| Crystal | Case | Theory | Remark | C_Q (e²qQ/h) of ¹⁷O [MHz] | EFG asymmetry parameter η |
|---|---|---|---|---|---|
| amorphous InGaZnO₄ with a low mass density of 5.24 g cm⁻³ | O atom (neighbours Zn at 1.89 Å (which has 3 O), In at 2.11 Å (5 O), In at 2.17 Å (5 O); 2.7 Å from the defect) at an O vacancy (charge 0; the missing O was bonded to 2 Ga and 1 Zn; nearest metals Ga at 1.4 Å, Ga at 1.6 Å, Zn at 2.2 Å, Ga at 3.3 Å and In at 3.3 Å) | LAK on r²SCAN geometries | such values missed their lab check; a learned potential made the glass | 4.82 | 0.22 |